P4/nmm LaSF (001) deposited on F-43m GaSb (100); r2SCAN+rVV10; work of separation: 0.34 J/m²; shortest distance across: 2.58 Å; interface dipole: 0.39 eV
F-43m BP (110) deposited on Pnma LaScO3 (100); r2SCAN+rVV10; work of separation: 1.94 J/m²; shortest distance across: 1.46 Å; interface dipole: 2.33 eV
R-3m B6P (10-11) deposited on Fm-3m MgO (100); r2SCAN+rVV10; work of separation: 0.49 J/m²; shortest distance across: 2.66 Å; interface dipole: 0.27 eV
R-3m KDyS2 (10-14) deposited on F-43m NdPdBi (110); r2SCAN+rVV10; work of separation: 0.71 J/m²; shortest distance across: 2.75 Å; interface dipole: -0.86 eV
R-3c Al2O3 (0001) deposited on P-4m2 AlInP2 (100) [zincblende (110)]; r2SCAN+rVV10; work of separation: 1.25 J/m²; shortest distance across: 1.70 Å; interface dipole: -1.31 eV
I-43m Li3NbO4(110) on Pnma LaInO3(001); r2SCAN+rVV10; work of separation: 0.90 J/m²; shortest distance across: 1.82 Å; interface dipole: 0.08 eV
P4_2/mnm MgF2 (100) deposited on P4_2/mnm MgTa2O6 (100); r2SCAN+rVV10; work of separation: 2.23 J/m²; shortest distance across: 1.99 Å; interface dipole: 0.15 eV
interface between Ni (001) and SrHfO3 (001) (orthorhombic perovskite type); r2SCAN+rVV10 (remark: this method failed a lab check: a work of adhesion's change between two substrates); work of separation: 1.79 J/m²; work of adhesion (at most twice the metal's surface energy): 1.79 J/m²; contact angle: 113 degrees
interface between Al (001) and NaF (110) (rock salt type); r2SCAN+rVV10 (remark: this method failed a lab check: a work of adhesion's change between two substrates); work of separation: 0.53 J/m²; work of adhesion (at most twice the metal's surface energy): 0.53 J/m²; contact angle: 124 degrees
Pm-3m CoGa (111) deposited on P6_3mc CdS (10-10); r2SCAN+rVV10 (remark: this method failed a lab check: work of separation); work of separation: 1.85 J/m²
Pm-3n V3Ge (100) deposited on P-6m2 NbN (10-10); r2SCAN+rVV10; work of separation: 3.14 J/m²; shortest distance across: 1.97 Å; contact potential: -1.91 eV
P6/mmm YCu5 (0001) deposited on P-4m2 InGaAs2 (001) [zincblende (100)]; r2SCAN+rVV10 (remark: this method failed a lab check: work of separation); work of separation: 1.85 J/m²
interface between Mo (110) and ZrSiO4 (100) (zircon type); r2SCAN+rVV10 (remark: this method failed a lab check: a work of adhesion's change between two substrates); work of separation: 1.28 J/m²; work of adhesion (at most twice the metal's surface energy): 1.28 J/m²; contact angle: 128 degrees
R-3m RbDyO2 (10-14) deposited on Fd-3m Bi2Sn2O7 (110); r2SCAN+rVV10; work of separation: 1.01 J/m²; shortest distance across: 2.02 Å; interface dipole: -2.07 eV
R-3m Ba3P2O8 (0001) deposited on P-3m1 La2O2Se (0001); r2SCAN+rVV10; work of separation: 0.44 J/m²; shortest distance across: 2.55 Å; interface dipole: -2.07 eV
F-43m CdSe (111)A deposited on P-42_1m BaSe3 (100); r2SCAN+rVV10; work of separation: 0.79 J/m²; shortest distance across: 2.47 Å; interface dipole: 0.00 eV